Task: estimate the DD-PBE0 on HSE06 geometries result for a defect pair of a hafnium-on-aluminum substitution and an yttrium-on-aluminum substitution in AlN (charge -1, spin 1, about Cs symmetry, nucleus: Al with 4 N at 1.88 to 1.90 Å, 5.44 Å from the atom with the most spin, mean of 2 alike).
Answer: quadrupole coupling eQVzz/h of ²⁷Al 1.96 MHz and net spin on the atom (in its Voronoi cell) 0.004 electrons